Computed values

## HfCl2 adsorbed on Si-terminated HfSi(210) (axes b < c < a)
rev-vdW-DF2 results
shortest Hf-Si distance (adsorbate Hf, surface Si): 2.54 Å
minimum Hf(ads)-Hf(surf) bond distance: 3.06 Å
shortest Cl-Hf distance (adsorbate Cl, surface Hf): 2.68 Å
maximum Hf-Cl bond length within the adsorbate: 2.44 Å